{"formula": "the gas-phase dissociative ionization e⁻ + Mg(thd)2 → Mg(thd) + thd⁺ (rearranged) + 2 e⁻", "case": "thd: 2,2,6,6-tetramethyl-3,5-heptanedionato", "xc": "ωB97M-V//ωB97X-D3(BJ)", "remark": "not checked against measurements", "thermochemical threshold at 0 K [eV]": 11.65}
{"formula": "the gas-phase dissociative ionization e⁻ + MoO(OMe)2 → MoO(OMe) + OCH3⁺ (rearranged) + 2 e⁻", "xc": "CCSD(T)//ωB97X-D3(BJ)", "remark": "not checked against measurements; some of this molecule's thresholds have a large triples correction; a ground state's spin is unsure", "thermochemical threshold at 0 K [eV]": 11.15}
{"formula": "gas-phase dissociative ionization e⁻ + ScCl3(SMe2) → ScCl3⁺ + Me2S + 2 e⁻", "xc": "B2GP-PLYP-D3(BJ)//ωB97X-D3(BJ)", "remark": "not checked against measurements", "thermochemical threshold at 0 K [eV]": 12.42}
{"formula": "gas-phase ion-pair formation e⁻ + SiMeCl3 → SiMeCl2⁺ + Cl⁻ + e⁻", "xc": "r2SCAN-D4//ωB97X-D3(BJ)", "remark": "not checked against measurements", "thermochemical threshold at 0 K [eV]": 8.47}
{"formula": "F-loss channel forming HfF₂⁻ in DEA to gaseous HfF₃", "xc": "CCSD(T)//ωB97X-D3(BJ)", "remark": "not checked against measurements", "thermochemical threshold at 0 K [eV]": 5.78}
{"formula": "gas-phase ion-pair formation e⁻ + CuF(dmap) → CuF⁻ + dmap⁺ (rearranged) + e⁻", "case": "dmap: 1-dimethylamino-2-propoxo", "xc": "B2GP-PLYP-D3(BJ)//ωB97X-D3(BJ)", "remark": "not checked against measurements", "thermochemical threshold at 0 K [eV]": 6.47}
{"formula": "gas-phase ion-pair formation e⁻ + PdCp(allyl) → PdCp⁺ + allyl⁻ + e⁻", "xc": "PBE0-D3(BJ)//ωB97X-D3(BJ)", "remark": "not checked against measurements", "thermochemical threshold at 0 K [eV]": 9.35}
{"formula": "gas-phase electron-impact dissociative ionization e + SiF₃I → SiF₂I⁺ + F + 2e", "xc": "CCSD(T)//ωB97X-D3(BJ)", "remark": "not checked against measurements", "thermochemical threshold at 0 K [eV]": 14.87}